{"formula": "first transition state in the aqueous cleavage of the B-O bond of [B(OH)2F-OSiH3]⁻ (a cluster model of borosilicate glass) by H3PO4", "case": "3 further explicit waters, etchant at 1 mol/L, dissociative path; at this point: B-O breaks and H transfer", "xc": "ωB97M-V/SMD//B3LYP-D4", "B(central)–O(leaving) Wiberg index": 0.31, "IAO-derived charge of the boron center [e]": 0.97, "IAO partial charge of the leaving oxygen atom [e]": -0.81}
{"formula": "bond scission in a free Ga(AsH3) molecule yielding Ga and AsH3", "xc": "ωB97M-V//ωB97X-D3(BJ)", "remark": "not checked against measurements", "D_0 [eV]": 0.08}